[DFT-r2SCAN] ordered Sn0.25Ge0.75(100) (space group P-4m2), half a plane of Ge termination above SnGe: work function = 4.81 eV
[r²SCAN+rVV10] TlSnPS4 (space group Pna21), (100) surface, ending in 2 S over P, from the bulk band edges: electron affinity = 3.89 eV